Cr1 O6 Sb1 Ti1 (P2/c)
functional: r2SCAN+U
density: 5.66 g/cm³
energy above competing phases: 62 meV/atom

Mg1 Na4 O6 W1 (C2)
functional: r2SCAN meta-GGA
density: 4.87 g/cm³
energy above competing phases: 14 meV/atom
cohesive energy: 4.88 eV/atom

Fe4 Mn7 V5 (P-43m)
functional: r2SCAN meta-GGA
density: 6.66 g/cm³
energy above competing phases: 100 meV/atom
cohesive energy: 4.09 eV/atom
states at Fermi level: 0.80 per eV per atom

Hg1 Pd1 (P6_3/mmc)
functional: r2SCAN meta-GGA
density: 12.39 g/cm³
cohesive energy: 2.33 eV/atom
states at Fermi level: 0.309 per eV per atom
observed: Hg1 Pd1 (potarite, P4/mmm): density = 14.88 g/cm³ (measured on natural mineral)

Si3 Ti5 (P6_3/mcm)
functional: r2SCAN meta-GGA
density: 4.38 g/cm³
energy above competing phases: -37 meV/atom
cohesive energy: 5.48 eV/atom
states at Fermi level: 0.49 per eV per atom
observed: density = 4.32 g/cm³ (hexagonal, X-ray density)

As1 Cd2 In6 P9 Sn2 (C2)
functional: r2SCAN+rVV10
density: 4.88 g/cm³
energy above competing phases: 5 meV/atom
cohesive energy: 3.30 eV/atom

RuIr2ZnGa2Ge2 (Pnna)
functional: r2SCAN meta-GGA
density: 11.58 g/cm³
energy above competing phases: 26 meV/atom
cohesive energy: 4.81 eV/atom

ZnIn2SnP4 (P-42m)
functional: r2SCAN+rVV10
density: 4.67 g/cm³
energy above competing phases: 9 meV/atom
cohesive energy: 3.38 eV/atom

Ac1 O3 Sb1 (R3c)
functional: r2SCAN meta-GGA
density: 7.34 g/cm³
energy above competing phases: 97 meV/atom
cohesive energy: 5.44 eV/atom

Al2 Na3 O12 V3 (Ia-3d)
functional: r2SCAN meta-GGA
density: 3.51 g/cm³
energy above competing phases: -16 meV/atom
cohesive energy: 5.64 eV/atom

Al4 Ga3 (R-3m)
functional: r2SCAN meta-GGA
density: 4.51 g/cm³
energy above competing phases: 47 meV/atom
cohesive energy: 3.23 eV/atom
states at Fermi level: 0.37 per eV per atom

Na2MgMnF6 (Pna21)
functional: r2SCAN+U
density: 3.35 g/cm³
energy above competing phases: 5 meV/atom

Ca1 Na8 O12 Pd1 Sc4 (P-1)
functional: r2SCAN+rVV10
density: 3.62 g/cm³
energy above competing phases: 22 meV/atom
cohesive energy: 5.15 eV/atom

Ag4 Ga1 Pt2 (I4/mmm)
functional: r2SCAN meta-GGA
density: 13.05 g/cm³
energy above competing phases: -1 meV/atom
cohesive energy: 3.91 eV/atom
states at Fermi level: 0.23 per eV per atom

Bi1 La8 P6 S1 (Fm-3m)
functional: DFT (PBEsol)
density: 5.82 g/cm³
energy above competing phases: 49 meV/atom
states at Fermi level: 0.19 per eV per atom

Bi1 Se2 Sn1 (P4/mmm)
functional: r2SCAN+rVV10
density: 7.28 g/cm³
energy above competing phases: 140 meV/atom
cohesive energy: 3.14 eV/atom
states at Fermi level: 0.57 per eV per atom